DFT results

Crystal	Symmetry	Case	Theory	Result
BiBr₃	C2/m	tin substituting for bismuth, 1 in 8	PBEsol+D3	net spin moment of the cell 1 μB; largest spin moment on one atom 0.253 μB
β-NaFeO2-type MgSiN₂	-	(0 1 0) surface plane, 16.2 Å film	HSE06@PBE	ionization energy 6.38 eV